PBE gives As2 Cr4 Re1 V1 (P4̄m2) a calculated density of 9.73 g cm⁻³, an E_compound − E_competing phases of 150 meV per atom, a cohesive energy (E_coh) of 4.50 eV atom⁻¹ and a Fermi-level density of states of 0.84 per eV per atom.